First-principles data

## wurtzite-kesterite copper zinc silicon sulfide, +2% uniaxial deformation along [100]
GGA-PBEsol results
ΔE vs. the undeformed cell: 3.242 meV/atom
uniaxial stress σ (positive in tension): 2.952 GPa